First-principles data

Calculations on barium indate (Ba2In2O5) (space group Pbam, #55) (ion: O, by: vacancy, directions: 3) with r2SCAN (on a learned potential's structures, which DFT didn't relax again where its forces were small, with any size correction from that potential's own relaxations) yield a migration barrier Em for 3D O diffusion by the vacancy mechanism of 1.20 eV.
With r2SCAN (on a learned potential's structures, which DFT didn't relax again where its forces were small, with any size correction from that potential's own relaxations), we obtain for alpha-bismuth tantalate (remark: here with no correction for the supercell's size) a migration barrier Em for 3D O diffusion by the vacancy mechanism of 0.87 eV.
With r2SCAN+U (on a learned potential's structures, which DFT didn't relax again where its forces were small, with any size correction from that potential's own relaxations), we obtain for tungsten(VI) oxide (WO3) (space group R3c, #161) (ion: O, by: vacancy, directions: 3) (remark: here with no correction for the supercell's size) a migration barrier Em for 3D O diffusion by the vacancy mechanism of 0.40 eV.
With r2SCAN (on a learned potential's structures, which DFT didn't relax again where its forces were small, with any size correction from that potential's own relaxations), we obtain for HfSiO4 (space group I41/amd) (ion: O, by: vacancy, directions: 3) (remark: here with no correction for the supercell's size) a migration barrier Em for 3D O diffusion by the vacancy mechanism of 0.97 eV.
With r2SCAN (on a learned potential's structures, which DFT didn't relax again where its forces were small, with any size correction from that potential's own relaxations), we obtain for zinc-blende beryllium oxide (ion: O, by: vacancy, directions: 3) a migration barrier Em for 3D O diffusion by the vacancy mechanism of 2.44 eV.
With r2SCAN+U (on a learned potential's structures, which DFT didn't relax again where its forces were small, with any size correction from that potential's own relaxations), we obtain for CaCu3O4 (space group Pm-3n, #223) (ion: O, by: vacancy, directions: 3) a migration barrier Em for 3D O diffusion by the vacancy mechanism of 0.59 eV.
With r2SCAN (on a learned potential's structures, which DFT didn't relax again where its forces were small, with any size correction from that potential's own relaxations), we obtain for cadmium titanate (CdTiO3) (space group R3c, #161) (ion: O, by: vacancy, directions: 3) a migration barrier Em for 3D O diffusion by the vacancy mechanism of 0.40 eV.